Computed values

crystal	system	functional	remark	effective correlation energy U for defect charge q = -1 [eV]	effective correlation energy U for defect charge q = -2 [eV]
silicon vacancy close to the Si(001)/Al2O3 interface	4.6 Å into the Si from interface 2, the lower (001) face of Si against Al2O3, at a site bonded to 4 Si	HISS	one site in one model; a nearby site is lower; a lower state of another sort isn't counted; not converged with the cell's size; the same calculation in HSE06 missed its lab check	0.30	0.61